Computed values

amorphous In-Zn-O with In:Zn = 1:3, O atom (bonded to 2 In and 2 Zn; 3.48 Å from the defect) at interstitial H (charge +1; as a hydroxyl; nearest metals Zn at 2.4 Å, Zn at 2.5 Å, In at 2.6 Å, In at 2.7 Å and In at 2.7 Å) by HSE06 on r²SCAN geometries (remark: such values missed their lab check; a learned potential made the glass) → oxygen-17 quadrupolar coupling C_Q -2.54 MHz
amorphous In-Ga-O with In:Ga = 1:1, O atom (bonded to 2 In and 2 Ga; 2.88 Å from the defect) at interstitial H (charge -1; as H on metal; nearest metals Ga at 1.6 Å, In at 2.0 Å, Ga at 2.7 Å, In at 2.7 Å and Ga at 3.3 Å) by HSE06 on r²SCAN geometries (remark: such values missed their lab check; a learned potential made the glass; usually not the lowest form at this charge) → oxygen-17 quadrupolar coupling C_Q -2.63 MHz
amorphous In-Ga-O with In:Ga = 3:1, O atom (of a hydroxyl; neighbours In at 2.15 Å (which has 5 O), In at 2.34 Å (6 O), In at 2.37 Å (6 O); H at 0.975 Å; 0.98 Å from the defect) at interstitial H (charge -1; as a hydroxyl; nearest metals In at 2.5 Å, In at 2.5 Å, In at 2.8 Å, In at 3.0 Å and In at 3.3 Å) by LAK on r²SCAN geometries (remark: such values missed their lab check; a learned potential made the glass; it may ionize in a larger cell; metals trap two of the electrons, and in HSE06 such forms are almost never as stable as charge +1; includes a lasting rearrangement of the glass) → oxygen-17 quadrupolar coupling C_Q -5.99 MHz, electric field gradient asymmetry parameter 0.32
amorphous In-Ga-Zn oxide (In:Ga:Zn = 2:1:3), O atom (bonded to 2 In and 1 Zn; 2.57 Å from the defect) at an O vacancy with one H 2.2 Å away (charge -1; as H on metal; the missing O was bonded to 1 Ga and 2 Zn; the metals nearest to the vacant site are In at 1.6 Å, In at 1.8 Å, Ga at 2.5 Å, Zn at 2.6 Å and Zn at 3.2 Å) by LAK on r²SCAN geometries (remark: such values missed their lab check; a learned potential made the glass; the structure isn't a minimum in HSE06; metals trap two of the electrons, and in HSE06 such forms are almost never as stable as charge +1; includes a lasting rearrangement of the glass) → oxygen-17 quadrupolar coupling C_Q 5.45 MHz
amorphous Ga-Zn-O with Ga:Zn = 1:2, O atom (bonded to 4 Zn; 3.15 Å from the defect) at interstitial H (charge -1; as a hydroxyl; nearest metals Zn at 2.4 Å, Zn at 2.4 Å, Zn at 2.4 Å, Zn at 2.7 Å and Ga at 2.9 Å) by LAK on r²SCAN geometries (remark: such values missed their lab check; a learned potential made the glass; it may ionize in a larger cell; metals trap two of the electrons, and in HSE06 such forms are almost never as stable as charge +1; includes a lasting rearrangement of the glass) → oxygen-17 quadrupolar coupling C_Q -2.87 MHz
amorphous Ga2O3, O atom (bonded to 3 Ga; 3.45 Å from the defect) (the higher in coupling of 2 such) at an O vacancy with one H 2.4 Å away (charge -1; as H on metal; the missing O was bonded to 4 Ga; the metals nearest to the vacant site are Ga at 1.2 Å, Ga at 1.5 Å, Ga at 3.2 Å, Ga at 3.4 Å and Ga at 3.4 Å) by r²SCAN (remark: such values missed their lab check; a learned potential made the glass; metals trap two of the electrons) → oxygen-17 quadrupolar coupling C_Q 4.86 MHz, electric field gradient asymmetry parameter 0.52
amorphous In-Ga-O with In:Ga = 2:1, O atom (bonded to 4 In at 2.08 to 2.33 Å), quenched structure 8, no defects by r²SCAN (remark: such values missed their lab check; a learned potential made the glass) → oxygen-17 quadrupolar coupling C_Q 3.07 MHz, electric field gradient asymmetry parameter 0.22
non-crystalline In–Ga–Zn oxide with [In]:[Ga]:[Zn] = 3:1:1, O atom (bonded to 3 In and 1 Zn at 2.03 to 2.30 Å), quenched structure 7, no defects by r²SCAN (remark: such values missed their lab check; a learned potential made the glass) → oxygen-17 quadrupolar coupling C_Q 3.45 MHz, electric field gradient asymmetry parameter 0.48
amorphous In-Ga-O with In:Ga = 1:2, O atom (bonded to 1 In and 2 Ga; 2.47 Å from the defect) at an O vacancy (charge 0; the missing O was bonded to 2 In and 2 Ga; nearest metals Ga at 1.5 Å, In at 1.8 Å, In at 2.2 Å, Ga at 2.5 Å and Ga at 3.7 Å) by r²SCAN (remark: such values missed their lab check; a learned potential made the glass) → oxygen-17 quadrupolar coupling C_Q 4.82 MHz, electric field gradient asymmetry parameter 0.41
amorphous In-Zn-O with In:Zn = 5:1, O atom (bonded to 3 In and 1 Zn; 3.24 Å from the defect) at an O vacancy (charge +2; the missing O was bonded to 2 In and 1 Zn; nearest metals Zn at 2.3 Å, In at 2.3 Å, In at 2.5 Å, Zn at 3.0 Å and Zn at 3.1 Å) by HSE06 on r²SCAN geometries (remark: such values missed their lab check; a learned potential made the glass) → oxygen-17 quadrupolar coupling C_Q 2.70 MHz
amorphous Ga-Zn-O with Ga:Zn = 1:5, O atom (bonded to 1 Ga and 3 Zn; 2.43 Å from the defect) at an O vacancy holding one H (charge -1; as H on metal; the missing O was bonded to 1 Ga and 3 Zn; nearest metals Ga at 1.6 Å, Zn at 1.7 Å, Zn at 2.1 Å, Zn at 2.2 Å and Zn at 3.0 Å) by r²SCAN (remark: such values missed their lab check; a learned potential made the glass; it may ionize in a larger cell; metals trap two of the electrons, and in HSE06 such forms are almost never as stable as charge +1) → oxygen-17 quadrupolar coupling C_Q -3.27 MHz, electric field gradient asymmetry parameter 0.78
non-crystalline In–Ga–Zn oxide with [In]:[Ga]:[Zn] = 3:2:1, O atom (bonded to 3 In and 1 Ga; 2.74 Å from the defect) at an O vacancy (charge 0; the missing O was bonded to 2 In and 1 Ga; nearest metals In at 1.7 Å, In at 1.9 Å, Ga at 2.6 Å, Ga at 3.1 Å and Ga at 3.4 Å) by r²SCAN (remark: such values missed their lab check; a learned potential made the glass) → oxygen-17 quadrupolar coupling C_Q -1.36 MHz, electric field gradient asymmetry parameter 0.28
amorphous Ga-Zn-O with Ga:Zn = 2:1, O atom (bonded to 3 Ga and 1 Zn; 3.41 Å from the defect) at an O vacancy holding one H (charge +1; as H on metal; the missing O was bonded to 2 Ga and 2 Zn; nearest metals Ga at 1.7 Å, Ga at 2.2 Å, Zn at 2.5 Å, Zn at 2.5 Å and Zn at 2.9 Å) by HSE06 on r²SCAN geometries (remark: such values missed their lab check; a learned potential made the glass) → oxygen-17 quadrupolar coupling C_Q -1.70 MHz
amorphous In-Ga-Zn oxide (In:Ga:Zn = 4:1:1), O atom (bonded to 3 In and 1 Ga; 2.77 Å from the defect) at an O vacancy holding two H (charge 0; as two H on metals; the missing O was bonded to 3 In and 1 Zn; nearest metals In at 2.2 Å, Zn at 2.2 Å, In at 2.3 Å, In at 2.5 Å and Ga at 3.2 Å) by HSE06 on r²SCAN geometries (remark: such values missed their lab check; a learned potential made the glass) → oxygen-17 quadrupolar coupling C_Q 3.28 MHz
non-crystalline In–Ga–Zn oxide with [In]:[Ga]:[Zn] = 2:3:1, O atom (bonded to 2 Ga and 1 Zn at 1.80 to 2.14 Å), quenched structure 7, no defects by HSE06 on r²SCAN geometries (remark: such values missed their lab check; a learned potential made the glass) → oxygen-17 quadrupolar coupling C_Q -3.78 MHz
non-crystalline In–Ga–Zn oxide with [In]:[Ga]:[Zn] = 10:1:1, O atom (bonded to 2 In and 1 Ga; 3.21 Å from the defect) at an O vacancy with one H 2.3 Å away (charge -1; as H on metal; the missing O was bonded to 3 In; the metals nearest to the vacant site are In at 1.5 Å, In at 1.9 Å, In at 2.3 Å, In at 3.1 Å and In at 3.5 Å) by r²SCAN (remark: such values missed their lab check; a learned potential made the glass; it may ionize in a larger cell; metals trap two of the electrons, and in HSE06 such forms are almost never as stable as charge +1) → oxygen-17 quadrupolar coupling C_Q 4.53 MHz, electric field gradient asymmetry parameter 0.46